Calculated properties

We ran PBE0-D3(BJ)//ωB97X-D3(BJ) on gas-phase Ir(Me-amd)(CO)₂ + H -> Ir(CH₃NC(CH₂)NCH₃)(CO)₂ + H₂ (Me-amd: N,N'-dimethylacetamidinate) (remark: the same calculation in ωB97M-V missed its lab check on activation energies) and found that its activation enthalpy ΔH‡ at 298 K for the doublet pathway from isolated reactants is 18.1 kJ mol⁻¹.
We ran PW6B95-D3(BJ)//ωB97X-D3(BJ) on the protonolysis reaction WOF₄(g) + CH₃SH(g) → WO(CH₃S)F₃(g) + HF(g) (remark: the same calculation in ωB97M-V missed its lab check on activation energies; the saddle lies below the separated products) and found that its singlet TS enthalpy relative to isolated reactants (T = 298 K) is 37.6 kJ mol⁻¹.
We ran PBE0-D3(BJ)//ωB97X-D3(BJ) on the protonolysis reaction Ti(NH₂)Br₃(g) + NH₃(g) → Ti(NH₂)₂Br₂(g) + HBr(g) (remark: the same calculation in ωB97M-V missed its lab check on activation energies; the saddle lies below the separated products) and found that its singlet TS enthalpy relative to isolated reactants (T = 298 K) is 41.5 kJ mol⁻¹.
When the gas-phase silylation MoOCl3 + Si2Cl6 → MoO(SiCl3)Cl2 + SiCl4 is calculated with r²SCAN-D4//ωB97X-D3(BJ) (remark: not checked against measurements), the activation enthalpy ΔH‡ at 298 K for the doublet pathway from isolated reactants is 167.7 kJ mol⁻¹.
We ran PW6B95-D3(BJ)//ωB97X-D3(BJ) on the reaction of SiF(CH₃)₂(N(CH₃)₂) with HF in the gas phase to give SiF₂(CH₃)(N(CH₃)₂) and CH₄ (remark: the same calculation in ωB97M-V missed its lab check on activation energies) and found that its singlet TS enthalpy relative to isolated reactants (T = 298 K) is 114.2 kJ mol⁻¹.
When the protonolysis reaction Ti(OH)₂I₂(g) + H₂O(g) → Ti(OH)₃I(g) + HI(g) is calculated with PW6B95-D3(BJ)//ωB97X-D3(BJ) (remark: the same calculation in ωB97M-V missed its lab check on activation energies), the singlet TS enthalpy relative to isolated reactants (T = 298 K) is 21.8 kJ mol⁻¹.
We ran r²SCAN-D4//ωB97X-D3(BJ) on the gas-phase ligand-exchange reaction SiH₂(CH₃)₂ + AlH₃ → SiH₃CH₃ + AlH₂(CH₃) (remark: not checked against measurements) and found that its singlet TS enthalpy relative to isolated reactants (T = 298 K) is 65.7 kJ mol⁻¹.
When the gas-phase ligand-exchange reaction NiCl₂ + SiH₂I₂ → NiClI + SiH₂ClI is calculated with CCSD(T)//ωB97X-D3(BJ) (remark: not checked against measurements; its basis overbinds saddles with such heavy atoms, so the barrier is probably too low), the activation enthalpy ΔH‡ at 298 K for the triplet pathway from isolated reactants is 2.9 kJ mol⁻¹.
When the gas-phase protolysis Sc(Me-amd)Cp2 + N2H4 → Sc(Me-amd)(NH2NH)Cp + CpH (Me-amd: N,N'-dimethylacetamidinate) is calculated with ωB97M-V//ωB97X-D3(BJ) (remark: this method missed its lab check on activation energies), the singlet TS enthalpy relative to isolated reactants (T = 298 K) is 92.1 kJ mol⁻¹.
When the gas-phase abstraction RhH(PF3)4 + H → Rh(PF3)4 + H2 is calculated with r²SCAN-D4//ωB97X-D3(BJ) (remark: the same calculation in ωB97M-V missed its lab check on activation energies), the activation enthalpy ΔH‡ at 298 K for the doublet pathway from isolated reactants is -14.7 kJ mol⁻¹.
When the abstraction MoCl₄(g) + SiCl₃(g) → MoCl₃(g) + SiCl₄(g) is calculated with PW6B95-D3(BJ)//ωB97X-D3(BJ) (remark: the same calculation in ωB97M-V missed its lab check on activation energies), the quartet-path enthalpy barrier at 298 K measured from the separated reactants is -21.1 kJ mol⁻¹.
When the gas-phase abstraction Ir(EtCp)(CO)2 + Cl → Ir(cyclo[C(CH2CH2)CHCHCHCH])(CO)2 + HCl is calculated with PBE0-D3(BJ)//ωB97X-D3(BJ) (remark: the same calculation in ωB97M-V missed its lab check on activation energies; the saddle lies below the separated products), the activation enthalpy ΔH‡ at 298 K for the doublet pathway from isolated reactants is -35.4 kJ mol⁻¹.
When the protonolysis reaction WHCl₄(g) + H₂(g) → WH₂Cl₃(g) + HCl(g) is calculated with PBE0-D3(BJ)//ωB97X-D3(BJ) (ωB97X-V for some structures) (remark: the same calculation in ωB97M-V missed its lab check on activation energies; strong spin-orbit coupling is left out), the activation enthalpy ΔH‡ at 298 K for the doublet pathway from isolated reactants is 78.1 kJ mol⁻¹.
We ran ωB97M-V//ωB97X-D3(BJ) on the gas-phase ligand-exchange reaction TiI₄ + GeH₄ → TiHI₃ + GeH₃I (remark: not checked against measurements) and found that its singlet TS enthalpy relative to isolated reactants (T = 298 K) is 125.8 kJ mol⁻¹.
We ran PBE0-D3(BJ)//ωB97X-D3(BJ) on the protonolysis reaction Ga(CH₃)(NH₂)₂(g) + NH₃(g) → Ga(NH₂)₃(g) + CH₄(g) (remark: the same calculation in ωB97M-V missed its lab check on activation energies) and found that its singlet TS enthalpy relative to isolated reactants (T = 298 K) is 95.8 kJ mol⁻¹.
When gas-phase oxidative addition of CH₃OH at Ir(C₂H₄)(acac) to form IrH(C₂H₄)(CH₃O)(acac) (acac: acetylacetonate) is calculated with PW6B95-D3(BJ)//ωB97X-D3(BJ) (remark: the same calculation in ωB97M-V missed its lab check on activation energies), the singlet TS enthalpy relative to isolated reactants (T = 298 K) is -48.1 kJ mol⁻¹.
We ran r²SCAN-D4//ωB97X-D3(BJ) on the protonolysis reaction SnClI₃(g) + HI(g) → SnI₄(g) + HCl(g) (remark: the same calculation in ωB97M-V missed its lab check on activation energies) and found that its singlet TS enthalpy relative to isolated reactants (T = 298 K) is 60.6 kJ mol⁻¹.
When the gas-phase ligand exchange Pt(CH3)3Cp + AlCl3 → Pt(CH3)2CpCl + Al(CH3)Cl2 is calculated with ωB97M-V//ωB97X-D3(BJ) (remark: not checked against measurements; a lower saddle may exist), the singlet TS enthalpy relative to isolated reactants (T = 298 K) is 68.6 kJ mol⁻¹.
When the protonolysis reaction Al(C₂H₅)₃(g) + HBr(g) → Al(C₂H₅)₂Br(g) + C₂H₆(g) is calculated with ωB97M-V//ωB97X-D3(BJ) (remark: this method missed its lab check on activation energies), the singlet TS enthalpy relative to isolated reactants (T = 298 K) is -9.6 kJ mol⁻¹.
We ran PW6B95-D3(BJ)//ωB97X-D3(BJ) on the gas-phase reaction MoH2Cp2 + Si(NH2)(OSiH3)3 → MoH(NH2)Cp2 + SiH(OSiH3)3 (second reactant: a molecular model of an amino group on oxide; surface modeled: silicon oxynitride) (remark: not checked against measurements; part of the path wasn't followed, so the barrier may be higher) and found that its singlet TS enthalpy relative to isolated reactants (T = 298 K) is 167.9 kJ mol⁻¹.
When the gas-phase protolysis HfCl4 + CH3CH2OH → Hf(CH3CH2O)Cl3 + HCl is calculated with r²SCAN-D4//ωB97X-D3(BJ) (remark: the same calculation in ωB97M-V missed its lab check on activation energies; the saddle lies below the separated products), the singlet TS enthalpy relative to isolated reactants (T = 298 K) is -14.0 kJ mol⁻¹.
We ran PBE0-D3(BJ)//ωB97X-D3(BJ) on the abstraction AlH(CH₃)₂(g) + Br(g) → AlH(CH₂)(CH₃)(g) + HBr(g) (remark: the same calculation in ωB97M-V missed its lab check on activation energies; the saddle lies below the separated products) and found that its activation enthalpy ΔH‡ at 298 K for the doublet pathway from isolated reactants is 16.6 kJ mol⁻¹.
We ran CCSD(T)//ωB97X-D3(BJ) on the gas-phase ligand exchange NiCl₂ + HN(CH₃)₂ → Ni(N(CH₃)₂)Cl + HCl (remark: the same calculation in ωB97M-V missed its lab check on activation energies; the saddle lies below the separated products; its basis overbinds saddles with such heavy atoms, so the barrier is probably too low) and found that its activation enthalpy ΔH‡ at 298 K for the triplet pathway from isolated reactants is 39.5 kJ mol⁻¹.
When the gas-phase protolysis Hf(N(CH3)2)3Cp + CH3OH → Hf(N(CH3)2)2(CH3O)Cp + HN(CH3)2 is calculated with PW6B95-D3(BJ)//ωB97X-D3(BJ) (remark: the same calculation in ωB97M-V missed its lab check on activation energies; a lower saddle may exist), the singlet TS enthalpy relative to isolated reactants (T = 298 K) is -21.2 kJ mol⁻¹.
We ran ωB97M-V//ωB97X-D3(BJ) on the gas-phase oxidative addition Ir(hfac)(CO)2 + N2H4 → Ir(hfac)(NH2)2(CO)2 (hfac: hexafluoroacetylacetonate) (remark: this method missed its lab check on activation energies; spin-contaminated) and found that its singlet TS enthalpy relative to isolated reactants (T = 298 K) is 179.8 kJ mol⁻¹.
We ran ωB97M-V//ωB97X-D3(BJ) on the gas-phase ligand-exchange reaction Si(CH₃)₃(OCH₃) + Al(CH₃)₃ → Si(CH₃)₄ + Al(CH₃O)(CH₃)₂ (remark: not checked against measurements) and found that its singlet TS enthalpy relative to isolated reactants (T = 298 K) is 44.7 kJ mol⁻¹.
When the protonolysis reaction RuCl₂(CO)₃(g) + CH₃OH(g) → Ru(CH₃O)Cl(CO)₃(g) + HCl(g) is calculated with r²SCAN-D4//ωB97X-D3(BJ) (ωB97X-V for some structures) (remark: the same calculation in ωB97M-V missed its lab check on activation energies; the saddle lies below the separated products), the singlet TS enthalpy relative to isolated reactants (T = 298 K) is 14.0 kJ mol⁻¹.
When the protonolysis reaction Ta(OH)I₄(g) + H₂O(g) → Ta(OH)₂I₃(g) + HI(g) is calculated with r²SCAN-D4//ωB97X-D3(BJ) (remark: the same calculation in ωB97M-V missed its lab check on activation energies), the singlet TS enthalpy relative to isolated reactants (T = 298 K) is -8.6 kJ mol⁻¹.
When the protonolysis reaction Sn(CH₃)₄(g) + HCOOH(g) → Sn(HCOO)(CH₃)₃(g) + CH₄(g) is calculated with PBE0-D3(BJ)//ωB97X-D3(BJ) (remark: the same calculation in ωB97M-V missed its lab check on activation energies), the singlet TS enthalpy relative to isolated reactants (T = 298 K) is 91.2 kJ mol⁻¹.
When the gas-phase ligand exchange SnH2Cl2 + SiH4 → SnH3Cl + SiH3Cl is calculated with PW6B95-D3(BJ)//ωB97X-D3(BJ) (remark: not checked against measurements), the singlet TS enthalpy relative to isolated reactants (T = 298 K) is 125.5 kJ mol⁻¹.
We ran PW6B95-D3(BJ)//ωB97X-D3(BJ) on the gas-phase ligand exchange SiH3N(CH3)2 + TiCl4 → SiH2ClN(CH3)2 + TiHCl3 (remark: not checked against measurements; the saddle lies below the separated products) and found that its singlet TS enthalpy relative to isolated reactants (T = 298 K) is 32.7 kJ mol⁻¹.
When the gas-phase protolysis Si(CH3)3(N(CH3)2) + CH3C(O)OH → Si(CH3)3(OC(CH3)(O)) + HN(CH3)2 is calculated with ωB97M-V//ωB97X-D3(BJ) (remark: this method missed its lab check on activation energies), the singlet TS enthalpy relative to isolated reactants (T = 298 K) is 8.0 kJ mol⁻¹.